Simulation summary

Crystal & System & Theory & Remark & Result \\
\hline
dissociation of HN$_3$ into N$_2$H and N in the gas phase & parent molecule: hydrazoic acid & B2GP-PLYP-D3(BJ)//ωB97X-D3(BJ) & not checked against measurements & bond dissociation energy at 0 K 4.44 eV \\
a free-standing (111) film of 4 cation layers cut from monoclinic (P21/c) Hf0.5Zr0.5O2 & Hf and Zr in alternate planes, bare & r2SCAN+rVV10 & not checked against measurements & surface stress along the cell's 7.29 Å edge (positive if tensile) 4.72 N/m; surface stress perpendicular to the cell's 7.29 Å edge (positive if tensile) 2.10 N/m; magnitude of the shear surface stress along the cell's 7.29 Å edge 1.36 N/m \\